First-principles data

Si(001)–SiO2 interface model 3, Si atom (bonded to 1 O at 1.64 Å and 3 Si at 2.33 to 2.35 Å; 2.9 Å from the defect's centre; 2.4 Å into the Si from the interface) at a regular Si-Si bond with added F (charge -1; 0.4 Å into the Si from the interface) in a stack by HSE06 ΔSCF (remark: atoms' shifts narrowly missed their lab check; one small model of the interface; the passivant doesn't stay bonded at the defect; the named bond stays whole, and another breaks; the frozen core made Si's shifts 12% too large in test molecules) => defect-induced shift in the Si 2p binding energy of the same atom -0.32 eV
4H-SiC, H-P pair (H_i–P_C), 4H polytype, charge 0, on the C site with 4 Si at 1.89 Å, atom: Si with 1 H at 1.54 Å, 3 C at 1.87 to 1.88 Å and 1 P at 2.23 Å, 1.5 Å from the defect by HSE06 ΔSCF on r²SCAN geometries (remark: such values missed their lab check; the frozen core may make Si's shifts 10 to 20% too large) => Si 2p core-level shift relative to the same site in the perfect crystal -0.51 eV, Si 2p XPS chemical shift vs. the mean of all silicon sites in the defect-free crystal -0.49 eV
c-Si, H-Pt pair (H_i–Pt_Si), charge +1, atom: Si with 1 H at 1.75 Å, 3 Si at 2.32 to 2.37 Å and 1 Pt at 2.42 Å, 1.8 Å from the defect by PBEsol ΔSCF on r²SCAN geometries (remark: such values missed their lab check; one k-point can split like atoms by about 0.3 eV; the frozen core may make Si's shifts 10 to 20% too large; less sure, as charge may have moved towards the hole) => Si 2p XPS chemical shift relative to the defect-free host 0.57 eV
atomistic model 4 of SiO2 on the basal planes of 4H-SiC, Si atom (bonded to 4 C at 1.80 to 1.92 Å; 1.8 Å from the defect's centre; 1.3 Å into the 4H-SiC from the interface at the C face (000-1) of 4H-SiC) at a C dangling bond (backed by three Si) (charge -1; 0.8 Å into the 4H-SiC from the interface at the C face (000-1) of 4H-SiC) in a stack by HSE06 ΔSCF (remark: atoms' shifts narrowly missed their lab check; one small model of the interface; the frozen core made Si's shifts 12% too large in test molecules) => defect-induced shift in the Si 2p binding energy of the same atom -0.98 eV
SiO2 on Si3N4, Si atom (bonded to 1 O at 1.59 Å and 3 N at 1.67 to 1.93 Å; 0.0 Å from the defect's centre; 1.9 Å into the amorphous Si3N4 from the interface) at a Si dangling bond (backed by two N and one O) (charge +1; 1.9 Å into the amorphous Si3N4 from the interface) in a stack by PBEsol ΔSCF on HSE06 geometries (remark: atoms' shifts narrowly missed their lab check; one small model of the interface; the frozen core made Si's shifts 12% too large in test molecules) => core-level shift (CLS) of Si 2p from its mean binding energy inside the pristine (defect-free) amorphous Si3N4 1.38 eV, initial-state component of the Si 2p binding-energy shift, referenced to the average peak position inside the pristine a-Si3N4 1.26 eV, total minus initial-state Si 2p BE shift, both measured from the mean line inside the amorphous Si3N4 with the defect absent 0.12 eV
Al-doped HfO2/SiO2 gate stack on Si(001), Si atom (bonded to 1 H at 1.48 Å and 3 Si at 2.33 to 2.38 Å; 0.6 Å into the Si from the Si/SiO2 interface at the channel's lower face) in a stack by HSE06 ΔSCF (remark: atoms' shifts narrowly missed their lab check; one small model of the interface; the frozen core made Si's shifts 12% too large in test molecules) => Si 2p binding energy shift relative to the average inside the Si layer -0.06 eV
low quartz (SiO2), B interstitial defect (B_i), charge -1, atom: Si with 3 O at 1.63 to 1.65 Å and 1 B at 1.96 Å, 2.0 Å from the defect by PBEsol ΔSCF on r²SCAN geometries (remark: such values missed their lab check; the frozen core may make Si's shifts 10 to 20% too large) => Si 2p XPS chemical shift relative to the defect-free host -2.18 eV
SiO2 on Si0.75Ge0.25(001) biaxially strained to the Si lattice constant, Si atom (bonded to 3 O at 1.58 to 1.59 Å and 1 F at 1.67 Å; bonded to the added F; 3.5 Å into the amorphous SiO2 from the interface) at an O vacancy with added F (charge +1; 1.8 Å into the amorphous SiO2 from the interface) in a stack by PBEsol ΔSCF on HSE06 geometries (remark: atoms' shifts narrowly missed their lab check; one small model of the interface; the alloy is an ordered stand-in; a final state kept from drawing electrons into an empty level; the frozen core made Si's shifts 12% too large in test molecules; includes this model's interface dipole) => Si 2p XPS chemical shift relative to the average binding energy inside defect-free Si0.75Ge0.25 4.98 eV, initial-state contribution to the Si 2p core-level shift relative to the mean line position inside defect-free Si0.75Ge0.25 2.82 eV, screening contribution to the Si 2p core-level shift, referenced to the average inside the Si0.75Ge0.25 without the defect 2.16 eV
amorphous SiO2 capped with amorphous HfO2, Si atom (bonded to 3 O at 1.73 to 1.74 Å; 1.8 Å from the defect's centre; 3.2 Å into the amorphous SiO2 from the interface) at an O vacancy (charge -2; 3.1 Å into the amorphous SiO2 from the interface) in a stack by HSE06 ΔSCF (remark: atoms' shifts narrowly missed their lab check; one small model of the interface; the frozen core made Si's shifts 12% too large in test molecules; not converged with the cell's size) => defect-induced shift in the Si 2p binding energy of the same atom -4.19 eV
HfO2/SiO2 on strained Si0.75Ge0.25(001) lattice-matched in plane to Si, Si atom (bonded to 2 Ge at 2.40 Å and 1 Si at 2.40 Å; 0.0 Å from the defect's centre; 0.3 Å into the Si0.75Ge0.25 from the Si0.75Ge0.25/SiO2 interface at the channel's lower face) at a Si dangling bond (backed by two Ge and one Si) (charge -1; 0.3 Å into the Si0.75Ge0.25 from the Si0.75Ge0.25/SiO2 interface at the channel's lower face) in a stack by r²SCAN ΔSCF on HSE06 geometries (remark: atoms' shifts narrowly missed their lab check; one small model of the interface; the alloy is an ordered stand-in; the frozen core made Si's shifts 12% too large in test molecules) => defect-induced shift in the Si 2p binding energy of the same atom -1.35 eV
Si4O5N2 on Si(001), Si atom (bonded to 3 O at 1.62 to 1.68 Å and 1 N at 1.75 Å; 4.4 Å from the defect's centre; 2.8 Å into the amorphous Si4O5N2 from the interface) at interstitial H (charge +1; 4.9 Å into the amorphous Si4O5N2 from the interface) in a stack by r²SCAN ΔSCF on HSE06 geometries (remark: atoms' shifts narrowly missed their lab check; one small model of the interface; the frozen core made Si's shifts 12% too large in test molecules) => defect-induced shift in the Si 2p binding energy of the same atom 0.42 eV